HSE06 hybrid DFT gives interstitial N near the interface of amorphous HfO2 on amorphous InGaZn4O7 (0.6 Å into the amorphous HfO2 from interface 2, bonded to 3 O at charge +5, bonded to 1 Hf + 1 In + 1 O + 1 Zn at charge -1) (remark: one site in one model; a metastable level; includes a wider rearrangement of the stack; the defect moves or rebonds away from this site; not converged with the cell's size; this method missed its lab check; includes rebonding) a charge transition level above the a-InGaZn4O7 VBM for -1 → 0, at the fixed geometry of the initial charge state of 0.92 eV, a reorganization energy in the final charge state, q = -1 → 0 of 1.52 eV and a mass-weighted structural difference between the equilibrium geometries in charge states 0 and -1 of 23.5 amu^½ Å.